Compound, System, Functional, Remark, Result
Sn-substituted HfO2 with the tetragonal P42/nmc structure and an Sn cation fraction of 6.25%, "Hf30Sn2O64 SQS supercell, one configuration, matched to the polar phase's (111) plane at +2% biaxial strain, own lowest-energy orientation", r2SCAN+rVV10, "the tetragonal cell is distorted, and is tetragonal only on average", effective coordination number of Sn 5.8; mean bond length of Sn 2.057 Å; effective coordination number of Hf 6.4; mean bond length of Hf 2.125 Å; effective coordination number of O 3.2; mean bond length of O 2.123 Å
Sn-doped monoclinic HfO2 (P21/c) with 6.25% of cation sites doped and uncompensated O vacancies on 1.56% of O sites, "fully relaxed, single Hf30Sn2O63 SQS", r2SCAN+rVV10, -, effective coordination number of Sn 5.4; mean bond length of Sn 2.164 Å; effective coordination number of Hf 6.7; mean bond length of Hf 2.123 Å; effective coordination number of O 3.4; mean bond length of O 2.125 Å
Sn-substituted ZrO2 with the tetragonal P42/nmc structure and an Sn cation fraction of 3.12%, "fully relaxed, single Zr31SnO64 SQS", r2SCAN+rVV10, -, effective coordination number of Sn 5.2; mean bond length of Sn 2.052 Å; effective coordination number of Zr 6.6; mean bond length of Zr 2.154 Å; effective coordination number of O 3.3; mean bond length of O 2.152 Å
tetragonal P42/nmc phase of HfO2 with Sn on 3.12% of the cation sublattice and charge-uncompensated vacancies on 1.56% of the O sublattice, "fully relaxed, single Hf31SnO63 SQS", r2SCAN+rVV10, -, effective coordination number of Sn 4.0; mean bond length of Sn 2.173 Å; effective coordination number of Hf 6.4; mean bond length of Hf 2.130 Å; effective coordination number of O 3.2; mean bond length of O 2.132 Å
Ca3Sn2O7 member of the Ruddlesden-Popper homologous series, "stress-free, space group Cmc21", r2SCAN+rVV10, not checked against measurements, effective coordination number of Sn 6; largest displacement of Sn from its ideal site 0.10 Å; largest displacement of O from its ideal site 0.66 Å
P21/c Hf0.5Zr0.5O2 with 6.25% of the cations replaced by Sn, "Hf15Zr15Sn2O64 SQS supercell, one configuration, matched to the polar phase's (001) plane at 0% biaxial strain, own lowest-energy orientation", r2SCAN+rVV10, -, effective coordination number of Sn 6.6; mean bond length of Sn 2.117 Å; effective coordination number of Hf 6.7; mean bond length of Hf 2.128 Å; effective coordination number of Zr 6.7; mean bond length of Zr 2.140 Å